Calculated properties

Mo2Zn9Al3 [#164]; r²SCAN; unscreened plasma energy of free electrons: 3.84 eV; least unscreened plasma energy over polarisations: 3.76 eV; lowest plasmon: 14.60 eV; sunlight absorbed by an opaque piece: 53 %; daylight through a 10 nm film: 30 %; width of hyperbolic range: 0.00 eV
Mg3NiPt2In3 [#189]; r²SCAN; mean Bader charge (Mg): 1.60 e; mean Bader charge (Ni): -0.94 e; mean Bader charge (Pt): -1.96 e; mean Bader charge (In): 0.02 e
ScCo2 [#194]; r²SCAN; interband ε2 (0.5 eV): 65; interband ε2 (0.75 eV): 59; interband ε2 (1 eV): 45; interband ε2 (1.25 eV): 36; interband ε2 (1.5 eV): 34; interband ε2 (2 eV): 27
Ba3AsP2 [#189]; r2SCAN+rVV10; electrons per atom (filled shells, P 3p): 4.5; band centre from the valence band top (filled shells, P 3p): -1.69 eV
Mn4Fe3Al [Immm]; r²SCAN; bulk modulus: 112 GPa
C15H13NO5S [P-1]; r2SCAN+rVV10; quadrupole coupling size (S): 30.6 MHz; highest NQR line (S): 15.4 MHz
CuScTeO6 [#102]; r²SCAN; distance to the next valence band of its spin: 0.29 eV
PdPtBi [#12]; r²SCAN; quadrupole coupling size (Bi): 85.6 MHz; highest NQR line (Bi): 13.6 MHz
MnCoIrSn [#216]; r²SCAN; plasma frequency: 4.91 eV; rms Fermi velocity: 6.79 ×10⁵ m/s; resistivity times mean free path: 14.7 ×10⁻¹⁶ Ω m²; spin polarisation of current: 86 %
BaSrAuO3 [#12]; r²SCAN; field gradient Vzz (Ba): -4.50 ×10²¹ V/m²; field gradient's asymmetry (Ba): 0.79; quadrupole coupling size (Ba): 25.7 MHz; highest NQR line (Ba): 14.1 MHz; field gradient Vzz (Sr): -5.82 ×10²¹ V/m²; field gradient's asymmetry (Sr): 0.06
C20H16N2O [#2]; r2SCAN+rVV10; energy above hull: 170 meV/atom; cohesive energy: 5.29 eV/atom; density: 1.40 g/cm³
La2Cu4InSn3 [#115]; r²SCAN; unscreened plasma energy of free electrons: 4.62 eV; least unscreened plasma energy over polarisations: 3.70 eV; lowest plasmon: 12.90 eV; sunlight absorbed by an opaque piece: 44 %; daylight through a 10 nm film: 26 %; width of hyperbolic range: 0.00 eV
Sc5Mg2Rh2Pd [P4/mbm]; r²SCAN; calculated band gap: 0.00 eV
CaMn2Ge2 [I4/mmm]; r²SCAN; mean Bader basin volume (Ca): 14.0 Å³; mean Bader basin volume (Mn): 15.1 Å³; mean Bader basin volume (Ge): 25.1 Å³
Ca3Ir2Cu2Si4 [Immm]; r²SCAN; mean Bader charge (Ca): 1.41 e; mean Bader charge (Ir): -1.54 e; mean Bader charge (Cu): -0.63 e; mean Bader charge (Si): 0.03 e
Sc4SnBiN [#63]; r²SCAN; electrons per atom (filled shells, Sc 3d): 1.8; band centre from the Fermi level (filled shells, Sc 3d): -2.41 eV; electrons per atom (filled shells, Sn 5s): 1.4; band centre from the Fermi level (filled shells, Sn 5s): -7.96 eV; electrons per atom (filled shells, Sn 5p): 3.4; band centre from the Fermi level (filled shells, Sn 5p): -2.38 eV
Ba3Pd7Pt2 [#166]; r²SCAN; mean Bader charge (Ba): 1.23 e; mean Bader charge (Pd): -0.40 e; mean Bader charge (Pt): -0.45 e
NaC4N3 (NaTCM) [#2]; r²SCAN; bulk modulus: 19 GPa
TaZn16 [#63]; r²SCAN; formation energy: -0.03 eV per atom
LaPd9Bi2 [P4/mmm]; r²SCAN; states at the Fermi level per eV per atom of its element (La 5d): 0.20; states at the Fermi level per eV per atom of its element (La 4f): 0.039; states at the Fermi level per eV per atom of its element (Pd 4d): 0.26; states at the Fermi level per eV per atom of its element (Bi 6s): 0.026; states at the Fermi level per eV per atom of its element (Bi 6p): 0.69
ZrPd2Zn [Pmmn]; r²SCAN; field gradient Vzz (Zr): 2.16 ×10²¹ V/m²; field gradient's asymmetry (Zr): 0.76; quadrupole coupling size (Zr): 9.19 MHz; highest NQR line (Zr): 2.53 MHz; field gradient Vzz (Pd): -2.87 ×10²¹ V/m²; field gradient's asymmetry (Pd): 0.98
CsCdNpTe3 [#63]; r2SCAN+rVV10; effective density of valence states at 300 K: 6.1e+19 per cm³; distance to the next valence band of its spin: 0.00 eV; distance to the valence top of the other spin: 0.92 eV
NiPd2Te6 [#162]; r2SCAN+rVV10; elastic constant (C11): 130 GPa; elastic constant (C12): 51.1 GPa; elastic constant (C13): 37.4 GPa; elastic constant (C33): 66.6 GPa; elastic constant (C44): 21.4 GPa; elastic constant (C15): 9.2 GPa
BaSrCeCrO6 [#1]; r2SCAN+U; electrons per atom (filled shells, Ba 5p): 5.9; band centre from the valence band top (filled shells, Ba 5p): -10.84 eV; electrons per atom (filled shells, Ce 5d): 1.6; band centre from the valence band top (filled shells, Ce 5d): -3.01 eV; electrons per atom (filled shells, Ce 4f): 0.9; band centre from the valence band top (filled shells, Ce 4f): -1.65 eV
SrNi5Sb3 [#63]; r²SCAN; states at Fermi level with spin-orbit coupling: 0.51 per eV per atom
Ca13Y6F43 [#146]; r²SCAN; mean Bader basin volume (Ca): 11.5 Å³; mean Bader basin volume (Y): 12.2 Å³; mean Bader basin volume (F): 13.2 Å³
LiAgGa2Te4 [I-4]; r2SCAN+rVV10 shifted to the HSE06 gap; calculated onset above band gap: 0.12 eV; onset of direct absorption at 10 per μm: 2.60 eV; direct absorption at 589 nm: 1.1 per μm; efficiency of an ideal solar cell 0.5 μm thick by direct absorption: 20.2 %
Sc2AlSi2 [#127]; r²SCAN (remark: metallic, and in good metals electrons carry most of the heat); electronic thermal conductivity by Wiedemann Franz at 300 K: 27 W/(m K); bulk over shear modulus: 1.34; longitudinal sound speed: 8.05 km/s; transverse sound speed: 4.92 km/s; mean sound speed: 5.44 km/s; Debye temperature: 626 K; minimum lattice thermal conductivity: 1.5 W/(m K)
Ba6RhIn2 [#14]; r²SCAN; magnetisation: 0.082 T; spin polarisation at Fermi level: -75 %
CsCu2Sc3Te6 [C2/m]; r2SCAN+rVV10; electron effective mass: 0.64 electron masses
YAlB4 [Cmmm]; r²SCAN; volume: 10.2 Å³ per atom
Sr2B2S5 [#1]; r2SCAN+rVV10; elastic constant (C24): -1.5 GPa; elastic constant (C25): -1.9 GPa; elastic constant (C26): -6.6 GPa; elastic constant (C34): 2.1 GPa; elastic constant (C35): -19.0 GPa; elastic constant (C36): -8.3 GPa